At the DFT-r2SCAN level, a (01-13) slab of CuHf6N4 (P-3m1) shows an E_surf of 1.72 J m-2.
According to DFT-r2SCAN, a (1-10) slab of Na7Sr8Mn8SnH48 (Cm) (remark: may be polar) has an E_surf of 0.38 J m-2.
At the DFT-r2SCAN level, a (111) slab of Rh3Si4 (Pnma) shows an E_surf of 1.66 J m-2.
At the r2SCAN+rVV10 level, a (311) slab of double perovskite Ba2InNbO6 shows an E_surf of 1.48 J m-2.
At the DFT-r2SCAN level, a (311) slab of sulvanite-type Cu3VSe4 (remark: may be polar) shows an E_surf of 0.61 J m-2.
According to r2SCAN+rVV10, a (0001) slab of YFe (R-3m) has an E_surf of 0.71 J m-2.
According to DFT-r2SCAN, the (001) surface of HfNi2Al5 (I4/mmm) (no spin) has an E_surf of 2.05 J m-2.
According to r2SCAN+D4, a (10-17) slab of TbThC (R3m) has an E_surf of 1.15 J m-2.
According to r2SCAN+rVV10, the (110) surface of In2Te2Se (Cc) (remark: may be polar) has an E_surf of 0.52 J m-2.
At the r2SCAN+rVV10 level, the (100) surface of AuSb (Fm-3m) shows an E_surf of 0.68 J m-2.
According to DFT-r2SCAN, a (0001) slab of Ti5Mn7 (P-3m1) has an E_surf of 2.33 J m-2.
According to DFT-r2SCAN, a (121) slab of olivine-type CaYGaO4 (Pnma) (another cut) (remark: may be polar) has an E_surf of 1.48 J m-2.
At the DFT-r2SCAN level, a (11-1) slab of Y5Ge2O12 (C2/m) shows an E_surf of 1.04 J m-2.
At the DFT-PBEsol level, a (210) slab of InSb2Se (P4/mmm) shows an E_surf of 0.35 J m-2.
According to DFT-r2SCAN, a (11-3) slab of Ca2ScTaO6 (P2_1/c) has an E_surf of 1.43 J m-2.
At the DFT-r2SCAN level, the (01-12) surface of MoCr7 (R-3m) shows an E_surf of 2.68 J m-2.
According to DFT-r2SCAN, a (010) slab of Ca2PtO4 (Pbam) has an E_surf of 1.49 J m-2.
According to DFT-r2SCAN, a (010) slab of W3GaAl3Ge2 (C2) has an E_surf of 1.97 J m-2.
At the DFT-r2SCAN level, the (110) surface of Nb5Sb4 (I4/m) shows an E_surf of 0.73 J m-2.
At the DFT-r2SCAN level, a (010) slab of GdBO3 (C2/c) shows an E_surf of 0.86 J m-2.
According to DFT-r2SCAN, a (011) slab of Cu2ZnIn2S5 (C222_1) has an E_surf of 0.53 J m-2.
According to DFT-r2SCAN, a (011) slab of β-NbPd3 has an E_surf of 1.95 J m-2.
At the DFT-r2SCAN level, a (201) slab of Ba4Cu2Sc2O9 (Pmmm) shows an E_surf of 0.90 J m-2.
At the DFT-r2SCAN level, a (11-22) slab of Hf6CO (P-31c) shows an E_surf of 2.11 J m-2.